| Formula | Space group | Case | Theory | Atomic volume [A^3/atom] |
|---|---|---|---|---|
| Zr2Ni4GaSb | P-3m1 | -2% uniaxial strain along [1-100] | r²SCAN | 15.0 |
| W2MoSe6 | P-6m2 | at 1 GPa | HSE06+D3 | 20.2 |